Simulation summary

* orthorhombic C1 N3 Ti4 in #65: GGA-PBE density 5.245 g/cm³, mean distance to the nearest neighbour 2.125 Å, lattice constant a 6.040 Å, lattice constant b 8.538 Å, lattice constant c 3.014 Å, mean distance from the Ti site to its 6 nearest neighbours 2.134 Å